DFT results

- TiPtB (P-3m1), (0001) surface: r²SCAN surface energy σ 1.03 J/m^2
- Bi2O2(SO4) (C2/c), (10-1) facet: r²SCAN surface energy σ 0.43 J/m^2
- AcRuGe (P4/nmm), (001) facet: r²SCAN surface energy σ 0.37 J/m^2
- IrTa7Nb7ReO40 (P1), (001) facet: r²SCAN surface energy σ 0.70 J/m^2
- SrSiAs2 (I-42d), (110) facet: r²SCAN surface energy σ 0.56 J/m^2
- LaZn3N3 (P63/mmc), (10-10) surface: r²SCAN surface energy σ 0.93 J/m^2
- Ga2Al2C (R-3m), (0001) facet: r²SCAN surface energy σ 1.26 J/m^2
- Bi16O7SF32 (P1), (110) surface: r2SCAN+rVV10 surface energy σ 0.53 J/m^2
- Y3AlO6 (Cmc2_1), (110) facet: r²SCAN surface energy σ 1.14 J/m^2
- SnSb2I2 (P-3m1), (10-15) surface: r2SCAN+rVV10 surface energy σ 0.32 J/m^2
- wurtzite MnO (P6_3mc), (0001) facet: r2SCAN+U (remark: may be polar) surface energy σ 1.44 J/m^2
- Al3SbTe6 (P-31c), (11-20) surface: r2SCAN+rVV10 surface energy σ 0.27 J/m^2
- BaSrScGaSnO3 (P4/nmm), (102) surface: r²SCAN surface energy σ 0.72 J/m^2
- Be2BPN4 (I-4), (123) surface: GGA-PBEsol (remark: may be polar) surface energy σ 3.19 J/m^2
- GeBr2 (Pnma), (100) facet: r2SCAN+rVV10 surface energy σ 0.11 J/m^2
- La2AlRhO6 (Pmc21), (001) surface: r²SCAN surface energy σ 1.55 J/m^2
- SrMgCl4 (I4_1/a), (112) facet: r2SCAN+rVV10 surface energy σ 0.38 J/m^2
- CoSiTe (P21/c), (100) surface, no spin: r2SCAN+rVV10 surface energy σ 1.00 J/m^2
- BeSiN2 (Pca2_1), (010) facet: r²SCAN surface energy σ 2.58 J/m^2
- SmCuPb (P6_3mc), (10-12) facet: r²SCAN surface energy σ 1.06 J/m^2
- LiCu2TaTe4 (P-42m), (103) facet: r2SCAN+rVV10 (remark: perhaps lowered by a distortion) surface energy σ 0.45 J/m^2
- Ir4GeSb3 (P2_1/m), (001) facet: r²SCAN surface energy σ 0.97 J/m^2
- Ta6NbVP8 (Cmm2), (111) facet: r²SCAN surface energy σ 2.28 J/m^2
- Y3Pd5 (Cmcm), (111) facet: r²SCAN surface energy σ 1.26 J/m^2
- BaCaBe4N4 (P4/nbm), (001) facet: r²SCAN (remark: may be polar) surface energy σ 1.79 J/m^2
- NaLiTlMgSbSe4 (R3m), (11-20) facet: r²SCAN surface energy σ 0.43 J/m^2
- WMo2C2O2 (R-3m), (11-20) facet: r²SCAN surface energy σ 3.21 J/m^2
- CsThCuPo3 (Pnma), (302) facet: r2SCAN+rVV10 surface energy σ 0.31 J/m^2
- Cs2Ni5Co2O6(AsO4)2 (P-1), (001) facet: r2SCAN+U+rVV10 surface energy σ 0.16 J/m^2
- Ba16HfOsW6O40 (P1), (001) facet: r²SCAN surface energy σ 0.50 J/m^2
- ordered Ga0.5Al0.5N (F-43m), (331) facet: r²SCAN (remark: may be polar) surface energy σ 2.83 J/m^2
- Cs2LiScAs2 (P-4m2), (001) facet: r2SCAN+rVV10 surface energy σ 0.17 J/m^2